Computed values

When Si DB with Si_2O backbonding near the interface of HfO2/SiO2/Si(001) (0.5 Å into the Si from interface 4, the lower (001) face of Si against SiO2, total charge +1, reaction: Si-H + H on an anion → bare Si + H2) is calculated with DFT (r2SCAN) (remark: one path at one site in one model; the same calculation in HSE06 missed its lab check), the ΔE_TS relative to a lone neutral dangling bond, H2 gas and a hole at E_v of Si is 0.43 eV and the relative energy of the final state (zero = isolated neutral dangling bond + H2 gas + hole at E_V of Si) is -0.17 eV.